Simulation summary

the reaction Ru(EtCp)2* → Ru(cyclo[C(CH2CH3)CCHCHCH])(EtCp)* + H* on Ru(10-15) precovered with 5.9 CO per nm², 1.69 nm² cell by rev-vdW-DF2 (remark: this method missed its lab check on clean surfaces' barriers; an adsorbate's ring lies on the surface, and has nearly left its metal; the barrier may be too low, as DFT didn't follow the whole path) -> activation barrier relative to the adsorbed reactant 0.16 eV
the reaction Ir(hfac)(CO)2* → Ir(CO)2* + hfac* on Ir(111) precovered with 1.2 hfac per nm², 1.61 nm² cell, hfac: hexafluoroacetylacetonate by optB88-vdW//rev-vdW-DF2 (remark: the same calculation in rev-vdW-DF2 missed its lab check on clean surfaces' barriers; the barrier may be too high, as the path starts above the reactants' lowest state; DFT didn't follow the whole path) -> activation barrier relative to the adsorbed reactant 1.43 eV, ETS relative to the gas-phase reactant -1.61 eV